First-principles data

According to DD-PBE0 on HSE06 geometries, the Li(Al)-O(N) associate in wurtzite AlN (charge +1, spin 1, about Cs symmetry, nucleus: N with 4 Al at 1.88 to 1.90 Å, 2.93 Å from the atom with the most spin, mean of 2 alike) has a ¹⁴N isotropic hyperfine coupling constant of 1.26 MHz, a nitrogen-14 anisotropic hyperfine parameter (A∥ − a)/2 of 1.19 MHz, a quadrupolar coupling constant C_Q for nitrogen-14 of 0.19 MHz and a Voronoi atomic spin population ρ of 0.040 electrons.